{"compound": "CuAl2", "space_group": "I4/mcm", "system": "Ar trapped at a vacancy of Cu", "method": "PBEsol on rescaled r2SCAN geometries", "remark": "not checked against measurements; the small cell strains the interstitial, raising its energy", "log10 of the vacancies per host atom needed to trap half of the Ar (100 °C)": -25.1, "log10 of the vacancies per host atom needed to trap half of the Ar (400 °C)": -14.5, "log10 of the vacancies per host atom needed to trap half of the Ar (800 °C)": -9.5}
{"compound": "Cu", "space_group": "Fm-3m", "system": "bound vacancy–argon pair", "method": "RPBE on rescaled r2SCAN geometries", "remark": "not checked against measurements; the small cell strains the interstitial, raising its energy", "log10 of the vacancies per host atom needed to trap half of the Ar (100 °C)": -47.7, "log10 of the vacancies per host atom needed to trap half of the Ar (400 °C)": -26.0, "log10 of the vacancies per host atom needed to trap half of the Ar (800 °C)": -15.9}